NiHgF6 [R-3, #148], (01-12) face, spin-restricted | r2SCAN+U | ionization potential: 10.02 eV
CuPtHf2 [P21/m, #11] | r2SCAN, with independent particles | film's extinction coefficient k at 248 nm: 2.14 | film's refractive index n at 248 nm: 2.42
Er4C2O [R-3m] | r2SCAN (remark: 4f moments left out) | net moment: 0.00 μB per atom
CuCa2Sb2O8 [C2/m, #12] | r2SCAN+U (remark: without scattering by spins) | lattice thermal conductivity along a at 300 K by the Boltzmann equation in r2SCAN+U: 6.40 W/(m K) | lattice thermal conductivity along b at 300 K by the Boltzmann equation in r2SCAN+U: 12.72 W/(m K) | lattice thermal conductivity along c at 300 K by the Boltzmann equation in r2SCAN+U: 8.12 W/(m K) | lattice thermal conductivity in its best direction at 300 K by the Boltzmann equation in r2SCAN+U: 12.72 W/(m K) | mean lattice thermal conductivity with one isotope of each element at 300 K by the Boltzmann equation in r2SCAN+U: 9.28 W/(m K)
RuMgLaBaO6 [F-43m, #216], (1 1 0) face | r2SCAN | ionization potential: 5.63 eV
TaBO4 [I41/amd] | r2SCAN, of the electrons alone, at long wavelengths | refractive index: 2.186 | birefringence: 0.002
Th5Rh2 [C2/c], (20-1) surface | r2SCAN | work function: 3.29 eV
Sn5Ce3 [Cmcm, #63] | r2SCAN | volume: 28.3 Å³ per atom